1. alpha-phase Al$_2$O$_3$ with a clean exposed (0001) plane, ordered monolayer of the alcohol C10H5F17O (R-OH → RO* + H*, R = 1H,1H,2H,2H-perfluorodecyl, H* on a surface anion): BEEF-vdW on rev-vdW-DF2 geometries (remark: this kind of calculation missed its lab check; at one density or more, a surface atom has sunk, which raises the work function, and another form may be as low) molecular areal density of lowest energy per molecule (candidates 2.04, 2.56 and 3.41) 2.04 molecules/nm²